First-principles data

When In<sub>5</sub>CaN<sub>2</sub> in P-3m1 is calculated with r2SCAN+rVV10, from the Fermi surface, the mean free-carrier plasma frequency ω<sub>pl</sub> is 4.48 eV. When Nb<sub>6</sub>C<sub>3</sub>P<sub>2</sub>Cl<sub>2</sub> in P-3m1 is calculated with r2SCAN+rVV10, from the Fermi surface, the mean free-carrier plasma frequency ω<sub>pl</sub> is 3.96 eV. We ran r2SCAN, from the Fermi surface on Be<sub>2</sub>CuCo in P4/mmm and found that its mean free-carrier plasma frequency ω<sub>pl</sub> is 5.78 eV. When Cu<sub>4</sub>NaP<sub>2</sub> in R-3m is calculated with r2SCAN+rVV10, from the Fermi surface, the mean free-carrier plasma frequency ω<sub>pl</sub> is 4.31 eV. When Ac<sub>3</sub>La<sub>3</sub>B<sub>2</sub>N<sub>7</sub> in Cm is calculated with r2SCAN+rVV10, from the Fermi surface, the mean free-carrier plasma frequency ω<sub>pl</sub> is 1.73 eV. We ran r2SCAN, from the Fermi surface on HfNi2Si2 in I4/mmm and found that its mean free-carrier plasma frequency ω<sub>pl</sub> is 5.52 eV. We ran r2SCAN+rVV10, from the Fermi surface on Sr<sub>2</sub>BaGe<sub>2</sub>N<sub>2</sub> in P2<sub>1</sub>/m and found that its mean free-carrier plasma frequency ω<sub>pl</sub> is 2.15 eV.